DFT results

Nb2AuZn in P2_1/m, No. 11
functional: r2SCAN
(ρλ)_max (worst transport axis): 17.2 ×10⁻¹⁶ Ω m²

Sr2MgPd4Ge3 in P-4m2, No. 115
functional: r2SCAN
modulus of rigidity (G): 26.5 GPa
modulus of elasticity: 72.2 GPa
Poisson's ratio (μ): 0.36
density: 6.97 g cm⁻³
bulk modulus (K): 86.4 GPa
universal anisotropy index (5G_V/GR + KV/KR − 6): 0.69

BaSc2Te4 in Pnma, No. 62
functional: r²SCAN+rVV10
formation energy from the elements: -1.7 eV/atom

La5Ga2Si in I4/mcm, No. 140
functional: r2SCAN
modulus of rigidity (G): 20.5 GPa
modulus of elasticity: 53.9 GPa
Poisson's ratio (μ): 0.31
density: 6.12 g cm⁻³
bulk modulus (K): 47.5 GPa
universal anisotropy index (5G_V/GR + KV/KR − 6): 2.0

V3Cr2Rh in P4/mmm, No. 123
functional: r2SCAN
vanadium 3d density of states at the Fermi energy per eV per vanadium atom: 1.10
chromium 3d density of states at the Fermi energy per eV per chromium atom: 0.33
rhodium 4d density of states at the Fermi energy per eV per rhodium atom: 0.63

Zr5NiSb9 in P4/n
functional: r2SCAN
compression modulus: 97 GPa

Ba3ZnON2 in P4/mmm, No. 123
functional: r2SCAN
computed Eg: 0.7 eV

BaZnIn3 in I-4m2, No. 119
functional: r2SCAN
EFG tensor eigenvalue Vzz for Ba: 3.38 ×10²¹ V/m²
Ba-site field-gradient asymmetry parameter: 0.00
magnitude of the Ba quadrupole coupling constant: 19.3 MHz
highest NQR transition frequency for Ba: 9.64 MHz
EFG tensor eigenvalue Vzz for Zn: -3.59 ×10²¹ V/m²
Zn-site field-gradient asymmetry parameter: 0.00